Calculated properties

the surface reaction Si2H6_ads → SiH3SiH2_ads + H_ads on Mo(321) with 5.4 × 10¹⁴ cm⁻² of preadsorbed Si (1.11 nm² surface supercell) was studied in r2SCAN+rVV10//rev-vdW-DF2 (remark: the same calculation in rev-vdW-DF2 missed its lab check on clean surfaces' barriers; an adsorbate has partly split; it may split as it lands), where its ETS − EIS, with the adsorbed reactant as initial state equals 0.18 eV.
Within optB88-vdW//rev-vdW-DF2, the reaction N2O* → N2* + O* on Ru(0001) precovered with 2.0 CH2CHCHCH2 per nm² (1.02 nm² cell) (remark: the same calculation in rev-vdW-DF2 missed its lab check on clean surfaces' barriers) is found to have an ETS − EIS, with the adsorbed reactant as initial state of 0.12 eV, a reverse Ea relative to isolated adsorbed products of 2.97 eV and an ETS relative to the gas-phase reactant of -1.38 eV.